Simulation summary

| Crystal | Symmetry | System | Theory | Frequency at 50% cumulative lattice thermal conductivity for 100 nm grains [cm-1] | Frequency at 90% cumulative lattice thermal conductivity for 100 nm grains [cm-1] |
|---|---|---|---|---|---|
| cubic CdO2 | Pa-3 | at 300 K | DFT (r2SCAN) | 81 | 169 |
| Re3Cs3S4I4 | #225 | for T = 300 K | r2SCAN+rVV10 | 16 | 50 |